DFT results

With r²SCAN, we obtain for Sr26SiO27 [R3m, #160] a crystal density of 4.90 g/cm3, an energy relative to competing phases of 69 meV/atom and an atomisation energy per atom of 5.28 eV per atom. With r²SCAN, we obtain for KMgP [P4/nmm, #129] a crystal density of 2.09 g/cm3, an energy relative to competing phases of -167 meV/atom and an atomisation energy per atom of 2.79 eV per atom. With r²SCAN, we obtain for Cu3In2Sn [P6/mmm, #191] a crystal density of 8.05 g/cm3, an atomisation energy per atom of 3.28 eV per atom and a DOS at the Fermi level of 0.319 per eV per atom. Calculations on Rb3DySc2O6 [P6_3/mcm, #193] with HSE yield a crystal density of 5.43 g/cm3 and an energy relative to competing phases of 21 meV/atom. With r²SCAN, we obtain for MgCoFeO4 [Imma, #74] a crystal density of 4.90 g/cm3, an energy relative to competing phases of 30 meV/atom and an atomisation energy per atom of 5.14 eV per atom. Calculations on PbSnO3 [R-3] with r²SCAN yield a crystal density of 7.13 g/cm3, an energy relative to competing phases of 20 meV/atom and an atomisation energy per atom of 4.54 eV per atom. Experimentally, PbSnO3 (phase not stated) has a density of 8.1 g/cm³. With r²SCAN, we obtain for Sn(SO4)2 [P2_1/c, #14] a crystal density of 3.58 g/cm3, an energy relative to competing phases of 8 meV/atom and an atomisation energy per atom of 4.34 eV per atom. With r2SCAN+rVV10, we obtain for Ta4Se9 [Cmcm] a crystal density of 7.91 g/cm3, an energy relative to competing phases of 35 meV/atom, an atomisation energy per atom of 5.29 eV per atom and a DOS at the Fermi level of 0.23 per eV per atom. With r²SCAN, we obtain for K4Li3Tl2Ga3F18 [Immm, #71] a crystal density of 4.87 g/cm3, an energy relative to competing phases of 6 meV/atom and an atomisation energy per atom of 4.17 eV per atom. With r²SCAN, we obtain for ThSiO4 [Ia-3d, #230] a crystal density of 6.72 g/cm3 and an atomisation energy per atom of 7.07 eV per atom. Experiment gives ThSiO4 (thorite, I41/amd) a density of 6.7 g/cm³. Calculations on Mg3In2Cl8 [R-3m, #166] with r2SCAN+rVV10 yield a crystal density of 2.76 g/cm3, an energy relative to competing phases of 40 meV/atom and an atomisation energy per atom of 3.45 eV per atom. With r2SCAN+rVV10, we obtain for SbPS4 [P-1, #2] a crystal density of 3.03 g/cm3, an energy relative to competing phases of -63 meV/atom and an atomisation energy per atom of 3.43 eV per atom. With r²SCAN, we obtain for MgPt3Cu2 [Cmmm, #65] a crystal density of 14.51 g/cm3, an energy relative to competing phases of 12 meV/atom, an atomisation energy per atom of 4.87 eV per atom and a DOS at the Fermi level of 0.38 per eV per atom. Calculations on Pt3Cu2Au3B [P-62m, #189] with r²SCAN yield a crystal density of 17.01 g/cm3, an energy relative to competing phases of 63 meV/atom, an atomisation energy per atom of 4.68 eV per atom and a DOS at the Fermi level of 0.28 per eV per atom. With r²SCAN, we obtain for Fe7CoN2 [Fm-3m, #225] a crystal density of 7.31 g/cm3, an energy relative to competing phases of 76 meV/atom, an atomisation energy per atom of 4.74 eV per atom and a DOS at the Fermi level of 0.67 per eV per atom. Calculations on Ba6Hf4O13 [P4/mmm, #123] with r²SCAN yield a crystal density of 7.47 g/cm3, an energy relative to competing phases of 20 meV/atom, an atomisation energy per atom of 6.65 eV per atom and a DOS at the Fermi level of 0.04 per eV per atom. Calculations on ThSiN [R-3m, #166] with r²SCAN yield a crystal density of 7.85 g/cm3, an energy relative to competing phases of -53 meV/atom and an atomisation energy per atom of 6.45 eV per atom. Calculations on Pt4Ge8P [Pm-3m] with r²SCAN yield a crystal density of 9.94 g/cm3, an atomisation energy per atom of 4.38 eV per atom and a DOS at the Fermi level of 0.467 per eV per atom. With r2SCAN+rVV10, we obtain for BeGaAsTe [R3m, #160] a crystal density of 5.19 g/cm3, an energy relative to competing phases of 14 meV/atom and an atomisation energy per atom of 3.56 eV per atom. Calculations on SrZr4N5 [C2/m] with r²SCAN yield a crystal density of 6.69 g/cm3, an atomisation energy per atom of 6.58 eV per atom and a DOS at the Fermi level of 0.242 per eV per atom. With r²SCAN, we obtain for Li7NbO6 [R3] a crystal density of 3.08 g/cm3, an energy relative to competing phases of 39 meV/atom and an atomisation energy per atom of 4.79 eV per atom. With r²SCAN, we obtain for Zr2O3Se [P2_1, #4] a crystal density of 5.71 g/cm3, an energy relative to competing phases of 138 meV/atom and an atomisation energy per atom of 6.80 eV per atom. Calculations on Ca2Cd2P2Se [R-3m, #166] with r²SCAN yield a crystal density of 4.50 g/cm3, an energy relative to competing phases of 3 meV/atom and an atomisation energy per atom of 3.41 eV per atom. Calculations on NaGeB3 [Amm2, #38] with r2SCAN+rVV10 yield a crystal density of 3.43 g/cm3, an energy relative to competing phases of -16 meV/atom and an atomisation energy per atom of 4.94 eV per atom.